Calculated properties

OH-terminated amorphous HfO<sub>2</sub> (6.7 OH nm⁻²), (cyclopentadienyl)tris(dimethylamido)hafnium adsorbed on a full inhibitor layer of butyltrihydroxysilane (bound by Si(nBu)(OH)3 + OH* → SiC4H11O3* + H2O; 4.2 per nm²), less one molecule per cell,, 1.19 nm² supercell by transition-state theory on r2SCAN+rVV10 (remark: not checked against measurements; one patch of a glass that a learned potential made; the reference layer relaxed to a lower form; with estimated vibrations) => Arrhenius activation energy of molecular desorption (250 °C) 0.82 eV, log10 of the prefactor of molecular desorption in s⁻¹ (250 °C) 19.1, log10 of the rate constant of molecular desorption in s⁻¹ (150 °C) 9.3, log10 of the rate constant of molecular desorption in s⁻¹ (250 °C) 11.2, log10 of the rate constant of molecular desorption in s⁻¹ (350 °C) 12.5
OH-terminated amorphous SiO<sub>2</sub> (4.1 OH nm⁻²), TiBr4 adsorbed, 1.45 nm² supercell by transition-state theory on rev-vdW-DF2//r2SCAN+rVV10 (remark: not checked against measurements; one patch of a glass that a learned potential made; the reference surface relaxed to a lower form; the slab has a lower form) => Arrhenius activation energy of molecular desorption (250 °C) 0.49 eV, log10 of the rate constant of molecular desorption in s⁻¹ (150 °C) 11.6, log10 of the rate constant of molecular desorption in s⁻¹ (250 °C) 12.7